Calculated properties

atomic carbon (one atom) on freestanding 1L 1H-MoS2 with one vacancy in the top S sublayer, resting site of an atom coming from above
functional: r2SCAN+rVV10
harmonic frequency of the adsorbate's highest mode (frozen substrate): 623 cm^-1
harmonic vib. freq. of the guest (2nd highest, frozen host): 621 cm^-1
harmonic vib. freq. of the guest (3rd highest, fixed host): 560 cm^-1

one Se atom on a free-standing h-BN sheet, one layer thick, with a 21.8° tilt boundary of pentagonal and heptagonal rings containing N–N bonds, landing site on approach from the upper side, the relaxed defect's two faces being inequivalent
functional: r2SCAN+rVV10
harmonic frequency of the adsorbate's highest mode (frozen substrate): 316 cm^-1
harmonic vib. freq. of the guest (2nd highest, frozen host): 272 cm^-1
harmonic vib. freq. of the guest (3rd highest, fixed host): 139 cm^-1

one S atom on free-standing monolayer h-BN with a Stone–Wales defect, saddle-point configuration for permeation, upper denotes one of the optimized defect's two different faces
functional: r2SCAN+rVV10
remark: bonds of the sheet break open; new bonds form within the sheet; leaves out a step that changes one of the sheet's bonds; the atom heals the defect
harmonic frequency of the adsorbate's highest mode (frozen substrate): 659 cm^-1
harmonic vib. freq. of the guest (2nd highest, frozen host): 638 cm^-1
guest-only harmonic frequency, 3rd highest mode (sheet fixed, imaginary shown negative): -171 cm^-1

one Cl atom on suspended monolayer h-BN with a tetravacancy from removing one N and its three nearest neighbours, its 6 edge atoms each passivated by one H, landing-site geometry
functional: r2SCAN+rVV10
remark: within the noise
harmonic vib. freq. of the guest (3rd highest, fixed host): 20 cm^-1